First-principles data

defect complex of an oxygen vacancy and an added nitrogen atom near the a-SiO2/a-InGaZnO4 heterointerface, a-InGaZnO4 side of interface 1, d = 2.2 Å by r²SCAN (remark: one site in one model; the glass itself may hold the carrier; a nearby site is lower; a lower state of another sort isn't counted; includes a wider rearrangement of the stack; an unsure charge correction; the same calculation in HSE06 missed its lab check) → defect level (+4/+2) above EV of a-InGaZnO4 0.66 eV
O interstitial near the amorphous Al2O3/amorphous InGaZnO4 interface, 5.3 Å into the amorphous InGaZnO4 from interface 2, bonded to 1 Ga + 1 O + 1 Zn at charge +2, bonded to 1 Ga + 2 In at charge -2 by HSE (remark: one site in one model; this method missed its lab check) → defect level (+1/0) above EV of a-InGaZnO4 1.42 eV, EC − Et (+1/0, a-InGaZnO4) 1.20 eV, defect level (+1/0) above EV of a-Al2O3 1.34 eV, EC − Et (+1/0, a-Al2O3) 4.10 eV